With one-shot HSE06 on r2SCAN+rVV10 orbitals and geometries, we obtain for a free-standing (100) film of 6 cation layers cut from polar orthorhombic (Pca21) ZrO2 (polar axis c, in-plane lattice relaxed, with areas as cut, bare) (remark: not checked against measurements; the film left that phase as it relaxed, and what it became depends on the search) a surface excess energy per unit area relative to the parent crystal, averaged over both sides of 0.970 J/m² and an E − E(bulk monoclinic P21/c) of 322.0 meV per cation. Calculations on a freestanding HfO2 membrane with (011) faces and 8 cation layers, derived from the polar oIII polymorph (Pca2_1) (polar axis: c, adsorbed HF: 3 per face, cell area: 37 Å²) with LDA on r2SCAN+rVV10 geometries (remark: not checked against measurements; includes the effect of the field from its faces' net charge) yield a surface excess energy per unit area relative to the parent crystal and gaseous HF at 0 K, averaged over both sides of -0.911 J/m² and an energy with respect to the bulk monoclinic (P21/c) phase and isolated HF at 0 K of -215.5 meV per cation. With r2SCAN on r2SCAN+rVV10 geometries, we obtain for a freestanding Hf0.5Zr0.5O2 membrane with (100) faces and 2 cation layers, derived from the polar oIII polymorph (Pca2_1) (adsorbate-free, polar axis c, Hf and Zr ordered in alternate layers, +/− faces defined by the as-cleaved polarization) (remark: not checked against measurements; the film left that phase as it relaxed, and what it became depends on the search) a surface excess energy per unit area relative to the parent crystal, averaged over both sides of 1.393 J/m², an E − E(bulk monoclinic P21/c) of 1163.3 meV per cation and a difference in vacuum energy level, positively poled face minus negatively poled face of 0.00 eV.